Simulation summary

A (11-20)-oriented surface of ordered AgBr0.5I0.5 (space group R3m) (4.5 Å thick film) was studied in PBEsol, where its mean distance to the closest neighbouring atom equals 2.620 Å, its height difference between the highest and lowest nuclei in the film equals 2.995 Å and its minimum distance between any two atoms equals 2.579 Å.
Within PBEsol, the (001) surface of ZrPtSi (space group Pnma) (7.5 Å film) is found to have a mean distance to the closest neighbouring atom of 2.549 Å, a height difference between the highest and lowest nuclei in the film of 6.146 Å and a minimum distance between any two atoms of 2.427 Å.